First-principles data

* Ge monovacancy in the vicinity of the Si0.75Ge0.25(001)/SiO2 interface with Si0.75Ge0.25 epitaxially strained to Si, depth in Si0.75Ge0.25 = 2.1 Å relative to interface 1, first-shell neighbours 1×Ge, 3×Si: HSE06 hybrid DFT (remark: one site in one model; the defect moves or rebonds away from this site; includes a wider rearrangement of the stack; this method missed its lab check) thermodynamic charge transition level ε(0/-2) referenced to the Si0.75Ge0.25 valence band maximum 0.79 eV, conduction band minimum of Si0.75Ge0.25 minus the (0/-2) charge transition level 0.13 eV, (0/-2) charge transition level above the VBM of amorphous SiO2 4.53 eV, (0/-2) charge transition level below the CBM of amorphous SiO2 2.95 eV